Calculated properties

r2SCAN gives H_i near the SiO₂/Si₀.₇₅Ge₀.₂₅(110) interface, Si₀.₇₅Ge₀.₂₅ strained to Si (0.2 Å from interface 1 inside Si₀.₇₅Ge₀.₂₅, charge-dependent bonding: 1 Si at +1, 1 Si at -1) (remark: one site in one model; a metastable level in HSE06; its rebonding leaves an atom further out short of a bond; its depth differs with its charge; the same calculation in HSE06 missed its lab check) a 0/-1 trap level above the Si₀.₇₅Ge₀.₂₅ valence band edge of 0.09 eV. HSE06 predicts that interstitial Ge near the interface of HfO2/SiO2 on Si0.75Ge0.25(001) strained to Si (0.3 Å into the Si0.75Ge0.25 from interface 4, the lower (001) face of Si0.75Ge0.25 against SiO2, bonded to 3 Ge + 2 Si at charge +2, bonded to 1 Ge + 1 H + 1 Si at charge -1) (remark: one site in one model; one charge is only metastable; this method missed its lab check) has a +2/+1 trap level above the Si₀.₇₅Ge₀.₂₅ valence band edge of -0.04 eV, a thermodynamic transition level (+2/+1), energy below the conduction band edge of Si₀.₇₅Ge₀.₂₅ of 0.95 eV, a (+2/+1) charge transition level above the VBM of amorphous HfO₂ of 3.47 eV, an Ec − E(+2/+1), amorphous HfO₂ of 2.09 eV, a (+2/+1) charge transition level above the VBM of amorphous SiO₂ of 4.04 eV and an Ec − E(+2/+1), amorphous SiO₂ of 3.44 eV.